Simulation summary

Q: What does LDA give for Al substituting for Ge in a sheet of GeSe (6.25% Al) (remark: doubtful)?
A: The ionization potential is 4.58 eV.

Task: estimate the HISS result for a (100)-oriented Al4GaAs3Sb2 surface (I-4m2) (8.3 Å thick film).
Answer: ionization potential 5.61 eV

Q: What does PBEsol give for a (110)-oriented Al2AsBi surface (I-42d) (8.5 Å thick film)?
A: The ionization potential is 4.82 eV.

Q: What does HSE06 give for the (10-10) surface of ScAl5N6 (P31m) (4.8 Å film)?
A: The ionization potential is 6.36 eV.

Q: What does r2SCAN give for a (10-11)-oriented yttrium(III) selenide surface (R-3c) (5.9 Å thick film)?
A: The ionization potential is 5.43 eV.

Q: What does r2SCAN give for the (010) surface of NaAuSe2 (P21/c) (12.5 Å film)?
A: The ionization potential is 5.01 eV.

Q: What does HSE12s give for the (11-20) surface of BaTiH4 (R-3m) (3.4 Å film)?
A: The ionization potential is 1.79 eV.

Task: estimate the LDA result for a (110)-oriented CdBeSe2 surface (I-42d) (6.0 Å thick film).
Answer: ionization potential 6.10 eV

Q: What does r2SCAN give for a (11-20)-oriented Cd3MgSeTe3 surface (P3m1) (9.0 Å thick film)?
A: The ionization potential is 5.87 eV.

Q: What does WC give for the (101) surface of LiYS2 (I41/amd) (9.7 Å film)?
A: The ionization potential is 5.69 eV.

Task: estimate the rMGGAC result for a slab model of the (010) surface of magnesium telluride (~14 Å thick).
Answer: ionization potential 6.36 eV

Task: estimate the MS2 result for a (001)-oriented ScYN2 surface (I41/amd) (9.3 Å thick film).
Answer: ionization potential 3.30 eV

Task: estimate the r2SCAN result for a (100)-oriented CaSrTe4 surface (P4/nbm) (10.3 Å thick film).
Answer: ionization potential 5.07 eV

Task: estimate the r2SCAN result for a (100)-oriented PbCs2Cl2Br2 surface (I4/mmm) (14.0 Å thick film).
Answer: ionization potential 5.47 eV

Task: estimate the vdW-DF3-opt2 result for a (100)-oriented Zn2Hg2CdTe5 surface (C2) (20.0 Å thick film).
Answer: ionization potential 5.46 eV

Q: What does SCAN+rVV10 give for a slab model of the (100) surface of SnFr2I4 (thickness t ≈ 12 Å (ordered-cell indices))?
A: The ionization potential is 4.67 eV.

Task: estimate the PBEsol result for a (11-20)-oriented Ni2SrF6 surface (P-31m) (7.8 Å thick film).
Answer: ionization potential 5.90 eV

Task: estimate the PBEsol result for a (11-20)-oriented AlGaP2 surface (R-3m) (3.8 Å thick film) (remark: doubtful: this method may have relaxed the cell to another structure than the given one).
Answer: ionization potential 5.01 eV

Task: estimate the PBEsol result for a (100)-oriented cesium tetrabromogallate surface (Pnma) (12.2 Å thick film).
Answer: ionization potential 6.72 eV

Task: estimate the PBEsol result for a (100)-oriented MnRbCs2O4 surface (Imm2) (9.4 Å thick film).
Answer: ionization potential 2.66 eV

Task: estimate the MS0 result for a (10-11)-oriented potassium niobate surface (R-3) (9.1 Å thick film).
Answer: ionization potential 6.03 eV

Task: estimate the PBEsol result for a K-for-Li substitution in a sheet of PdLi2I6 (on 1 of 8 sublattice sites).
Answer: ionization potential 6.10 eV

Q: What does LDA give for a (001)-oriented CuRb2Cl2Br2 surface (Cmce) (7.1 Å thick film)?
A: The ionization potential is 6.30 eV.

Task: estimate the LDA result for a Sn-for-Al substitution in a sheet of aluminium chloride (on 1 of 8 sublattice sites).
Answer: ionization potential 6.14 eV

Task: estimate the LDA result for a (100)-oriented Al5InAs6 surface (C2) (18.3 Å thick film).
Answer: ionization potential 5.33 eV

Task: estimate the r2SCAN result for a (100)-oriented VNa3Br6 surface (C2) (13.4 Å thick film).
Answer: ionization potential 6.02 eV

Task: estimate the HSE06 result for the (100) surface of TiMnO4 (I-4m2) (3.7 Å film).
Answer: ionization potential 7.99 eV

Q: What does HISS give for an atomically thin sheet of Bi2Sb2Se3Te3?
A: The ionization potential is 5.88 eV.

Q: What does PBEsol give for a (11-20)-oriented Zn2CaSrSi2 surface (P-3m1) (4.2 Å thick film)?
A: The ionization potential is 2.48 eV.

Q: What does N12-SX give for an atomically thin sheet of LaH2I (P-3m1) (2 monolayers)?
A: The ionization potential is 6.27 eV.

Q: What does HSE06+D3 give for an atomically thin sheet of SnMgSi2O6 (R3) (3 monolayers) (remark: doubtful)?
A: The ionization potential is 3.25 eV.

Task: estimate the LDA result for a (001)-oriented PdCs2H2 surface (Pnnm) (10.8 Å thick film).
Answer: ionization potential 3.22 eV